At the r2SCAN molecular dynamics level, the recoil ejection of Ru from the surface of Ru(0001), with a full layer of H in fcc hollows (Ru kicked along the outward surface normal, bonded to the surface by 9 Ru-Ru and 3 Ru-H bonds, 1.04 Å beneath the topmost atom, 1.01 nm² supercell, T = 0 K) (remark: not checked against measurements) shows an estimated outward kinetic energy of the ejected Ru atom after a recoil of 8.639 eV of 0.26 eV and an estimated outward kinetic energy of the ejected Ru atom after a recoil of 11.83 eV of 3.49 eV.